First-principles data

MgMnRu4Ga2 in Immm was studied in OFR2 (remark: doubtful: it includes the strain energy of another functional's geometry), where its E_f equals -0.18 eV per atom. Within PET-MAD-S 1.6 (machine-learned potential), Ag2 Cu1 S2 Se2 Si1 in C2 is found to have an E_f of -0.36 eV per atom. Within optB86b-vdW, ordered Mg₀.₂₅Zn₀.₇₅Co in P4/mmm is found to have an E_f of 0.07 eV per atom. Ni₇Si (nickel silicide) in Fm3̄m was studied in AM05 (remark: doubtful: it includes the strain energy of another functional's geometry), where its E_f equals -0.25 eV per atom. Sc₁₂AlSn₃ intermetallic in P4/mmm was studied in MACE-MPA-0 (machine-learned potential), where its E_f equals -0.38 eV per atom. Measurements on NbO (Pm-3m) find a formation enthalpy of -419.7 kJ/mol, or -2.175 eV/atom (298 K). NbO (niobium oxide) in P4/nmm was studied in PBEsol, where its E_f equals -1.82 eV per atom. SrSc₂HfO₆ (strontium scandium hafnium oxide) in P4/mmm was studied in MACE-MPA-0 (machine-learned potential), where its E_f equals -2.99 eV per atom. Within r²SCAN+D3(BJ), AuS in C2/m is found to have an E_f of -0.15 eV per atom. Sb4 Te3 in R3̄m was studied in rev-vdW-DF2, where its E_f equals -0.09 eV per atom. NbV₄Co intermetallic in F4̄3m was studied in LDA (remark: doubtful: it includes the strain energy of another functional's geometry), where its E_f equals 0.18 eV per atom. As4 B3 Ga3 Sb2 in P3m1 was studied in PET-MAD-S 1.6 (machine-learned potential), where its E_f equals -0.03 eV per atom. Within r2SCAN, LiAgC2 in P-6m2 is found to have an E_f of 0.29 eV per atom.